a 2-atom Cu cluster on TiN(111), with a full layer of F in the places of the next N, unreacted with the surface by r2SCAN+rVV10 (remark: this method missed its lab check; an idealized termination) -> energy of the heaped or upright form less the flat-lying form -0.22 eV
a 4-atom Co cluster on monolayer 1T-PtSe2, unreacted with the surface by HSE06+D3(BJ)//r2SCAN+rVV10 (remark: the same calculation in r2SCAN+rVV10 missed its lab check; rests on an intact structure that is metastable against reacting with the surface; the program warned about an electronic state; the heaped form may be barely stable, or a saddle; the flat form isn't level) -> energy of the heaped or upright form less the flat-lying form 0.05 eV
a 5-atom Al cluster on monolayer WS2, unreacted with the surface by PBEsol (remark: the same calculation in r2SCAN+rVV10 missed its lab check; a larger cell may hold a lower, longer shape) -> energy of the heaped or upright form less the flat-lying form -0.21 eV
Ru_5 on clean Ta-terminated θ-TaN(0001), no reaction with the surface by RPBE (remark: the same calculation in r2SCAN+rVV10 missed its lab check; a larger cell may hold a lower, longer shape) -> energy of the heaped or upright form less the flat-lying form 2.99 eV
Ag_4/MgO(100) (clean surface), no reaction with the surface by PBEsol (remark: the same calculation in r2SCAN+rVV10 missed its lab check) -> energy of the heaped or upright form less the flat-lying form -0.11 eV
Ag5/Ti(0001), no reaction with the surface by r2SCAN+rVV10 (remark: this method missed its lab check; the slab's magnetism may be an artefact) -> energy of the heaped or upright form less the flat-lying form 1.02 eV
Au_3/CH3–Si(111) (one CH3 on each top-layer Si atom), no reaction with the surface by rev-vdW-DF2 (remark: the same calculation in r2SCAN+rVV10 missed its lab check; may include a change of the surface itself) -> energy of the heaped or upright form less the flat-lying form 0.24 eV
graphene-supported Ni_5 cluster, no reaction with the surface by r2SCAN+rVV10 (remark: this method missed its lab check) -> energy of the heaped or upright form less the flat-lying form -0.95 eV
cluster of 5 Ag atoms on the bare monoclinic HfO2(-111) surface, no reaction with the surface by r2SCAN+rVV10 (remark: this method missed its lab check; the heaped form may be barely stable, or a saddle) -> energy of the heaped or upright form less the flat-lying form 0.33 eV
a 3-atom Cu cluster on W(110), with half a layer of O in threefold hollows (2×1), unreacted with the surface by r2SCAN+rVV10 (remark: this method missed its lab check) -> energy of the heaped or upright form less the flat-lying form 0.99 eV
Rh_4/RuAl(110) (clean surface), no reaction with the surface by PBEsol (remark: the same calculation in r2SCAN+rVV10 missed its lab check; a larger cell may hold a lower, longer shape) -> energy of the heaped or upright form less the flat-lying form 1.44 eV
a 4-atom Mo cluster on monolayer h-BN, unreacted with the surface by r2SCAN+rVV10 (remark: this method missed its lab check; the flat form isn't level) -> energy of the heaped or upright form less the flat-lying form -0.43 eV
6-atom tungsten cluster supported on bare β-Mo2N(001), no reaction with the surface by RPBE (remark: the same calculation in r2SCAN+rVV10 missed its lab check; rests on an intact structure that is metastable against reacting with the surface) -> energy of the heaped or upright form less the flat-lying form -0.23 eV
a 5-atom Mo cluster on Ir(111), unreacted with the surface by RPBE (remark: the same calculation in r2SCAN+rVV10 missed its lab check) -> energy of the heaped or upright form less the flat-lying form 1.15 eV
a 5-atom Ti cluster on Mo(110), unreacted with the surface by RPBE (remark: the same calculation in r2SCAN+rVV10 missed its lab check) -> energy of the heaped or upright form less the flat-lying form 1.65 eV
adsorbed niobium cluster of 4 atoms on single-layer WSe2, no reaction with the surface by rev-vdW-DF2 (remark: the same calculation in r2SCAN+rVV10 missed its lab check) -> energy of the heaped or upright form less the flat-lying form -0.20 eV
Ir3/Ta(110), no reaction with the surface by RPBE (remark: the same calculation in r2SCAN+rVV10 missed its lab check) -> energy of the heaped or upright form less the flat-lying form 3.55 eV
Ru_6/α-Al2O3(0001) (clean surface), no reaction with the surface by r2SCAN+rVV10 (remark: this method missed its lab check; the flat form isn't level) -> energy of the heaped or upright form less the flat-lying form 0.55 eV
Sn_6 cluster on α-cristobalite SiO2(101) with 4.9 single silanols per nm², no reaction with the surface by r2SCAN+rVV10 (remark: this method missed its lab check; the flat form isn't level) -> energy of the heaped or upright form less the flat-lying form -1.41 eV
adsorbed silver cluster of 4 atoms on single-layer MoS2, no reaction with the surface by PBEsol (remark: the same calculation in r2SCAN+rVV10 missed its lab check) -> energy of the heaped or upright form less the flat-lying form -0.19 eV
Cu_6/GaAs(110) (clean surface), no reaction with the surface by PBEsol (remark: the same calculation in r2SCAN+rVV10 missed its lab check; an atom lies within the surface; a larger cell may hold a lower, longer shape; rests on an intact structure that is metastable against reacting with the surface; the flat form isn't level) -> energy of the heaped or upright form less the flat-lying form -0.60 eV
Mo_2/α-MoO3(010) (clean surface), no reaction with the surface by PBEsol (remark: the same calculation in r2SCAN+rVV10 missed its lab check; an atom lies within the surface) -> energy of the heaped or upright form less the flat-lying form 0.62 eV
a 6-atom Ti cluster on Ru(0001), unreacted with the surface by PBEsol (remark: the same calculation in r2SCAN+rVV10 missed its lab check; a larger cell may hold a lower, longer shape) -> energy of the heaped or upright form less the flat-lying form 2.80 eV
a 6-atom Ru cluster on bare WC(0001), ending in W, unreacted with the surface by PBEsol (remark: the same calculation in r2SCAN+rVV10 missed its lab check) -> energy of the heaped or upright form less the flat-lying form 3.16 eV
3-atom Cu cluster on bare Si0.5Ge0.5(100), with buckled dimers (p(2×2)), no reaction with the surface by PBEsol (remark: the same calculation in r2SCAN+rVV10 missed its lab check; may include a change of the surface itself; an atom lies within the surface) -> energy of the heaped or upright form less the flat-lying form -0.03 eV
Mo6/Al(111), no reaction with the surface by RPBE (remark: the same calculation in r2SCAN+rVV10 missed its lab check; rests on an intact structure that is metastable against reacting with the surface) -> energy of the heaped or upright form less the flat-lying form -0.56 eV
supported Cu_5 cluster on 1L SnS2 (1T polytype), no reaction with the surface by PBEsol (remark: the same calculation in r2SCAN+rVV10 missed its lab check; rests on an intact structure that is metastable against reacting with the surface; the flat form may be barely stable, or a saddle; the flat form isn't level) -> energy of the heaped or upright form less the flat-lying form -0.42 eV
a 3-atom Au cluster on bare GaN(10-10), unreacted with the surface by PBEsol (remark: the same calculation in r2SCAN+rVV10 missed its lab check; the flat form isn't level) -> energy of the heaped or upright form less the flat-lying form 0.41 eV
Pd_4/AlN(10-10) (clean surface), no reaction with the surface by r2SCAN+rVV10 (remark: this method missed its lab check) -> energy of the heaped or upright form less the flat-lying form 0.16 eV
4-atom Mo cluster on bare C54-TiSi2(001), no reaction with the surface by PBEsol (remark: the same calculation in r2SCAN+rVV10 missed its lab check; rests on an intact structure that is metastable against reacting with the surface; the thin slab distorts; the surface is metastable, as it has a lower form) -> energy of the heaped or upright form less the flat-lying form 2.24 eV
Cu_2/TiC(100) (clean surface), no reaction with the surface by RPBE (remark: the same calculation in r2SCAN+rVV10 missed its lab check) -> energy of the heaped or upright form less the flat-lying form 0.57 eV
a 4-atom Ni cluster on bare tetragonal W2N(001), of the β-Mo2N type, unreacted with the surface by r2SCAN+rVV10 (remark: this method missed its lab check; rests on an intact structure that is metastable against reacting with the surface; the slab's magnetism may be an artefact; the surface is metastable, as it has a lower form) -> energy of the heaped or upright form less the flat-lying form 1.69 eV